Calculated properties

At the DFT (PBEsol) level, a (001) slab of Ni2Cu3 (C2/m, no. 12) (thickness t = 12.0 Å) shows a work function of 4.61 eV.

According to DFT-LDA, B on the N site (next to 2 Nb and 4 Ti) in Ti2Nb2CN3 (I4/mmm, no. 139) (1 in every 12 substituted) has a lattice constant a of 4.312 Å, a lattice constant c of 8.618 Å, a mean distance from the doped site to its 6 nearest neighbours of 2.168 Å and a change in volume per atom of 0.875 %.

According to DFT (r2SCAN), a sheet of C has a work function of 4.27 eV.

At the DFT (r2SCAN) level, a (100) slab of NaZnSb (P4/nmm, no. 129) (thickness t = 4.4 Å) shows a mean distance to the nearest neighbour of 2.761 Å, a distance between the film's outermost nuclei of 2.291 Å and a shortest distance between two atoms of 2.638 Å.

According to DFT (PBEsol), a (001) slab of MoFe2B4 (Immm, no. 71) (thickness t = 6.2 Å) has a magnetic moment of 0.45 μB per atom.

At the DFT-LDA level, VNbS4 (Pm) shows a magnetic moment of 0.00 μB per atom.

At the DFT (PBE) level, GeSi2N4 (I-42d, no. 122) shows a formation energy of -0.65 eV per atom.

According to SevenNet-0+D3(BJ) (machine-learned potential), a neutral O monovacancy (site 4 of 7) in Mg3Zn4O7 (R3m, no. 160) (42-atom supercell, elemental reference states) has a formation energy of 6.10 eV.

At the DFT (PBEsol) level, a (10-10) slab of CoPd (P63/mmc, no. 194) (thickness t = 9.2 Å) shows a work function of 5.00 eV.

According to DFT (PBEsol), a (0001) slab of hexagonal close-packed Rh (thickness t = 4.3 Å) has a density of states within about 0.2 eV of the Fermi level of 1.895 states/eV per atom.

According to revPBE, SrLaGe4 (P6/mmm, no. 191) (remark: doubtful: it includes the strain energy of another functional's geometry) has a formation energy of -0.48 eV per atom.

At the DFT (PBEsol) level, the (0001) surface of LuOF (R-3m) (12.4 Å film) shows a surface energy of 1.15 J/m².

At the DFT (PBE) level, a (001) slab of CoPtSi2 (P21, no. 4) (thickness t = 4.7 Å) shows a work function of 4.99 eV.

At the DFT (r2SCAN) level, a (100) slab of WP (I41md, no. 109) (thickness t = 4.8 Å) (remark: doubtful: it includes the strain energy of another functional's geometry) shows a surface energy of 2.45 J/m².

At the HSE06@PBE level, a (100) slab of ordered GaP0.8As0.2 (Imm2, no. 44) (thickness t = 5.9 Å) shows an electron affinity of 4.68 eV.

At the DFT-LDA level, a (001) slab of GaHg (P213, no. 198) (thickness t = 5.7 Å) shows a density of states within about 0.2 eV of the Fermi level of 0.375 states/eV per atom.

At the DFT (PBEsol) level, ordered Sr0.25Ca0.75Mg2 (P3m1, no. 156) (remark: doubtful) shows a density of states within about 0.4 eV of the Fermi level of 0.742 states/eV per atom.

According to DFT (PBEsol), LiAg3Pd2H4 (Amm2, no. 38) has a volume of 10.7 Å³ per atom.

According to PET-MAD-S 1.6 (machine-learned potential), a sheet of Zr2S2SeTe (Pm, no. 6) (1 monolayer) (remark: doubtful: it includes the strain energy of another functional's geometry) has a formation energy of -1.55 eV per atom.

According to DFT (PBEsol), a (11-20) slab of SbPbAsO6 (P312, no. 149) (thickness t = 10.4 Å) has an ionization energy of 7.16 eV.

According to DFT (PBE), As on the Ge site (next to 4 Ge) in Ge3C (P-3m1, no. 164) (1 in every 24 substituted) has a lattice constant a of 3.668 Å, a lattice constant c of 12.29 Å, a mean distance from the doped site to its 4 nearest neighbours of 2.439 Å and a change in volume per atom of 0.626 %.

According to DFT (PBEsol), In on the Mn site (site 3 of 3) in Cd2Mn3Te5 (Cm, no. 8) (1 in every 9 substituted) (remark: not the ground state) has a net spin moment of the cell of 39 μB and a largest spin moment on one atom of 4.291 μB.

According to MACE-MPA-0 (machine-learned potential), a (110) slab of CrTiHfN3 (I4mm, no. 107) (thickness t = 4.3 Å) has a surface energy of 1.28 J/m².

At the optB88-vdW level, the (101) surface of Co2B (I4/mcm) (4.8 Å film) (remark: doubtful: it includes the strain energy of another functional's geometry) shows a surface energy of 2.91 J/m².